{"compound": "monoclinic Y₂O₃", "method": "HSE", "calculated direct band gap [eV]": 5.835, "median of the energy distribution of optical transitions [eV]": 10.60, "experiment": "Y2O3 (Ia-3): band gap = 5.6 eV (approximate value)"}
{"compound": "triclinic C₄H₄TlI₃N₂", "space_group": "P1̄", "method": "mBJ", "calculated direct band gap [eV]": 2.466}
{"compound": "trigonal Al₆Te₂Se₃S", "space_group": "P3m1", "system": "-1% biaxial strain in the (0001) plane", "method": "rev-vdW-DF2", "calculated direct band gap [eV]": 1.293}
{"compound": "monoclinic ZrBi₃AuNa₂S₈", "space_group": "C2/m", "system": "on the lattice of Na2AgBi3ZrS8", "method": "HSE", "calculated direct band gap [eV]": 1.644}
{"compound": "monoclinic SnCuCl₃", "space_group": "Pm", "method": "HSE", "calculated direct band gap [eV]": 3.435}
{"compound": "W2SSeTe2", "space_group": "P3m1", "method": "BEEF-vdW", "calculated direct band gap [eV]": 1.032}
{"compound": "hexagonal PbTe", "space_group": "P6₃/mmc", "system": "-1% uniaxial strain along [0001]", "method": "PBEsol0", "calculated direct band gap [eV]": 0.950, "median of the energy distribution of optical transitions [eV]": 3.260, "experiment": "unstrained PbTe (rocksalt, Fm-3m): smallest direct gap = 0.32 eV (300 K, direct)"}
{"compound": "HfSn4S4Se6", "space_group": "P3m1", "system": "+1% biaxial strain in the (0001) plane", "method": "HSE06+D3(BJ)", "calculated direct band gap [eV]": 1.708, "median of the energy distribution of optical transitions [eV]": 5.433}
{"compound": "rhombohedral Zn₆MgTe₇", "space_group": "R3m", "method": "B1WC", "calculated direct band gap [eV]": 2.119}
{"compound": "SrN6", "space_group": "P21/m", "system": "+1.5% uniaxial strain along [100], other dimensions held", "method": "HSE", "calculated direct band gap [eV]": 5.194, "median of the energy distribution of optical transitions [eV]": 7.115}
{"compound": "monoclinic AlCsSe₂", "space_group": "C2/c", "system": "on the lattice of CsGaSe2", "method": "DD-r2SCANH", "calculated direct band gap [eV]": 4.770}
{"compound": "hexagonal Ge₃SiC₄", "space_group": "P6̄m2", "system": "+2% uniaxial strain along [11-20]", "method": "HSE", "calculated direct band gap [eV]": 2.228}
{"compound": "trigonal Cd₂PbSSe₂", "space_group": "P3m1", "system": "on the lattice of PbGe2SSe2", "method": "r2SCANh", "calculated direct band gap [eV]": 1.857}
{"compound": "Na2ScBiSe2S2", "space_group": "P2/m", "system": "+1.5% biaxial strain in the (001) plane", "method": "r²SCAN", "calculated direct band gap [eV]": 2.223}
{"compound": "triclinic GaY₃Se₄S₂", "space_group": "P1", "system": "+3.6% biaxial strain in the (001) plane", "method": "PBE0", "calculated direct band gap [eV]": 3.228}
{"compound": "triclinic C₈H₂₆Al₂N₄", "space_group": "P1̄", "method": "DSH", "calculated direct band gap [eV]": 7.289}